Simulation summary

At the r²SCAN+rVV10 level, rhombohedral Bi (0001) on a hexagonal Ta2GaC (0001) substrate shows an ideal work of separation of 2.30 J/m^2, a minimum interfacial distance of 2.82 Å and a contact potential difference Φ(Bi) − Φ(Ta2GaC) of -0.776 eV. According to r²SCAN+rVV10, cubic Pd3Sn (100) on an orthorhombic PdS2 (001) substrate (remark: this method failed a lab check: work of separation) has an ideal work of separation of 1.63 J/m^2. At the r²SCAN+rVV10 level, orthorhombic RuSb2 (010) on a cubic Cu2O (110) substrate shows an ideal work of separation of 1.12 J/m^2, a minimum interfacial distance of 2.20 Å and an interfacial dipole shift of 0.623 eV. According to r²SCAN+rVV10, cubic LiBr (110) on a monoclinic HfO2 (10-1) substrate, coincidence cell 2 has an ideal work of separation of 0.881 J/m^2, a minimum interfacial distance of 1.82 Å and an interfacial dipole shift of 0.799 eV.